First-principles data

A surface N atom (bonded to 2 Si, and to Ga of the adsorbate; 0.3 Å below the adsorbate-free surface's top heavy atom; one of 3 alike) beside reacted GaEt3 (split into C2H5Ga (on N) and 2 × C2H5 (on Si)) on pristine β-Si$_{3}$N$_{4}$(0001) (adsorbed at an areal density of 0.67/nm²) was studied in r2SCAN+rVV10 (remark: the surface is metastable, as it has a lower form; other products may be lower), where its shortest bond length N-Si equals 1.71 Å, its longest bond length N-Si equals 1.74 Å and its bond length N-Ga (to the adsorbate) equals 2.01 Å.